Computed values

Q: What does rVV10 give for ZrTaNb2N4 in P4mm, #99?
A: The electronic DOS in a window of about ±0.2 eV centered on the Fermi energy is 0.433 states/eV per atom.

Q: What does MS-B86bl give for YZnGa in P63mc, #186 (at 12 GPa)?
A: The electronic DOS in a window of about ±0.2 eV centered on the Fermi energy is 0.166 states/eV per atom.

Q: What does AM05 give for Pd4Se in P-421c?
A: The electronic DOS in a window of about ±0.2 eV centered on the Fermi energy is 0.458 states/eV per atom.

Task: estimate the DFT-PBEsol result for Ag7Sn in Fm-3m, #225 (+1.5% biaxial strain in the (111) plane, other dimensions held).
Answer: electronic DOS in a window of about ±0.2 eV centered on the Fermi energy 0.258 states/eV per atom, E_strained − E_unstrained 5.895 meV per atom and average in-plane stress (σ_xx + σ_yy)/2 (tensile > 0) 3.454 GPa

Q: What does DFT-r2SCAN give for ReCoGe in P63/mmc, #194?
A: The electronic DOS in a window of about ±0.2 eV centered on the Fermi energy is 1.236 states/eV per atom.

Q: What does MS-B86bl give for In3AlN3Sb in Cm, #8?
A: The electronic DOS in a window of about ±0.2 eV centered on the Fermi energy is 0.049 states/eV per atom.

Task: estimate the LAK result for SrCa2LiN in P4/mmm, #123 (on the lattice of SrCa2AgN).
Answer: electronic DOS in a window of about ±0.2 eV centered on the Fermi energy 0.642 states/eV per atom

In experiments on unstrained CoFe (ordered CsCl type, Pm-3m), the ordered moment is 3.05 μB (for Fe, approximate).
Task: estimate the mTASK result for B2 CoFe in Pm-3m, #221 (-3% biaxial strain in the (111) plane).
Answer: electronic DOS in a window of about ±0.2 eV centered on the Fermi energy 0.180 states/eV per atom, mean Fermi speed 10.25 10⁵ m/s, spin polarization ratio near the Fermi energy 26.84 % and largest atomic spin magnetic moment 3.100 μ_B